First-principles data

MgY2GeN4 [No. 121] by DFT-LDA => orientationally averaged effective hole mass (harmonic average) 1.573 m₀
ScRhZn4 [No. 216] by r²SCAN => orientationally averaged effective hole mass (harmonic average) 0.151 m₀